| Formula | Case | Theory | Remark | Total energy referenced to the polar configuration [meV per 10-atom cell] |
|---|---|---|---|---|
| 1L CuSbP₂Se₆ (CuInP₂S₆ prototype) | paraelectric phase, on the ferroelectric lattice | HSE06 on r2SCAN+rVV10 geometries | not checked against measurements | 85.03 |
| 1L CuBiP₂Se₆ (CuInP₂S₆ prototype) | row-wise antipolar order (alternate rows of unit cells flipped), polar-phase lattice constants | LDA | not checked against measurements | -78.3 |